Calculated properties

* antipolar orthorhombic (Pbca) ZrO2 with N on 1.56% of the anion sites and F on 1.56% of the anion sites, stress-free, Zr32O62NF cell: r²SCAN+rVV10 mean Bader charge of Zr 2.69 e, mean Bader charge of O -1.35 e, mean Bader charge of N -1.66 e, mean Bader charge of F -0.82 e